Computed values

Ta3AsP2 (P-6m2, no. 187)
functional: HSE06 hybrid DFT
remark: doubtful: it includes the strain energy of another functional's geometry
E_f: -0.98 eV per atom